Calculated properties

According to revPBE0, Hg5S4Se in R3m has a volume of 27.1 Å³ per atom. At the DFT-PBEsol level, Sc2SiGeO7 in Cm ((001) biaxial strain, ε = -0.75%) shows an energy relative to the unstrained cell of 0.760 meV/atom and a mean in-plane stress, positive in tension of -1.371 GPa. According to MS-B86bl, Sr2Zn3Ge in Pmm2 has a density of states within about 0.2 eV of the Fermi level of 0.530 states/eV per atom. At the DFT-HSE06 level, AgPdIn2Bi2 in F222 shows a calculated band gap of 0.00 eV. According to vdW-DF2, K4ZnSb2 in R-3m ((10-10) biaxial strain, ε = +2%) has an energy relative to the unstrained cell of 3.024 meV/atom and a mean in-plane stress, positive in tension of 0.530 GPa. At the Stillinger-Weber (force field) level, CdHg3Zn2Se6 in P1 shows a volume of 26.2 Å³ per atom. According to DFT-r2SCAN, Sc5InGaN7 in R3m (remark: doubtful) has a lattice thermal conductivity along the c axis at 300 K of 5.516 W/(m K). At the DFT-HSE06 level, ScInAl2N4 in P-4m2 ((100) biaxial strain, ε = +2.4%) shows a calculated smallest direct gap of 2.793 eV.